Calculated properties

monoclinic In$_{5}$AlCo$_{8}$Mn$_{2}$ (space group P2/m)
functional: hybrid DFT (HSE06)
magnetic moment per atom: 1.3 Bohr magnetons per atom

trigonal GaMn$_{8}$Zr$_{3}$ (space group P3m1), neutral zirconium monovacancy (next to 1 Ga, 12 Mn and 3 Zr), 36 atoms/cell
functional: DFT (r2SCAN)
remark: doubtful
electronic DOS in a window of about ±0.4 eV centered on the Fermi energy: 0.913 states/eV per atom
spin polarisation near the Fermi level: -4.76 %

Ni$_{6}$Nb$_{2}$Ta$_{5}$, (10-11) film, thickness ≈ 8 Å, indices referred to the ordered cell, V substituted for the outermost Nb
functional: HISS
vacuum work function: 4.5 eV

monoclinic TlCaI$_{3}$ (space group P2$_{1}$/m), sheet, 3 layers thick
functional: HISS+SOC
computed electronic band gap: 3.8 eV